Calculations on S-decorated O vacancy near the interface of amorphous Al$_{2}$O$_{3}$ on amorphous InGaZnO$_{4}$ (in the amorphous InGaZnO$_{4}$, 0.2 Å away from interface 1) with HSE06 hybrid DFT (remark: one site in one model; a lower structure may be missing; the passivant doesn't stay bonded at the defect; includes a wider rearrangement of the stack; an unsure charge correction; its depth differs with its charge; not checked against measurements) yield a passivation reaction energy (negative if exothermic) exchanging atoms with orthorhombic S$_{8}$, Fermi level at mid-gap of amorphous InGaZnO$_{4}$ of -2.58 eV and a passivation reaction energy using H$_{2}$S as the source and giving off H$_{2}$ (negative for exothermic), with E$_{F}$ at mid-gap of amorphous InGaZnO$_{4}$ of -2.16 eV.
With HISS, we obtain for a C dangling bond (backed by three C, a C on a Si site of the top layer) with added S near the interface of SiO2 on the polar faces of 4H-SiC (model 4) (1.1 Å into the 4H-SiC from interface 1, the Si face, (0001), of 4H-SiC against SiO2) (remark: one site in one model; the site was built around H, so may be tight; a lower structure may be missing; its depth differs with its charge; not checked against measurements) a passivation reaction energy (negative if exothermic) exchanging atoms with orthorhombic S8 (Fermi level at mid-gap of 4H-SiC) of 0.73 eV and a passivation reaction energy (negative if exothermic) from H2S, releasing H2 (Fermi level at mid-gap of 4H-SiC) of 1.22 eV.
With HISS, we obtain for a Ga dangling bond with three N back-bonds plus an added S atom near the interface between Si$_{3}$N$_{4}$ and the polar faces of GaN (in the GaN, 0.6 Å away from interface 1 with Si$_{3}$N$_{4}$, gallium face (0001)) (remark: one site in one model; the site was built around H, so may be tight; a lower structure may be missing; the passivant also bonds to other atoms; its rebonding leaves an atom further out short of a bond; not checked against measurements) a passivation reaction energy (negative if exothermic) exchanging atoms with orthorhombic S8 (Fermi level at mid-gap of GaN) of 0.60 eV and a passivation reaction energy (negative if exothermic) from H2S, releasing H2 (Fermi level at mid-gap of GaN) of 1.10 eV.
With HISS, we obtain for an O vacancy with added S near the interface of amorphous HfO2 on amorphous InGa3Zn2O8 (0.2 Å into the amorphous HfO2 from interface 1) (remark: one site in one model; includes a wider rearrangement of the stack; a lower structure may be missing; the passivant doesn't stay bonded at the defect; an unsure charge correction; not checked against measurements) a passivation reaction energy (negative if exothermic) exchanging atoms with orthorhombic S$_{8}$, Fermi level at mid-gap of amorphous InGa$_{3}$Zn$_{2}$O$_{8}$ of -4.61 eV and a passivation reaction energy using H$_{2}$S as the source and giving off H$_{2}$ (negative for exothermic), with E$_{F}$ at mid-gap of amorphous InGa$_{3}$Zn$_{2}$O$_{8}$ of -4.11 eV.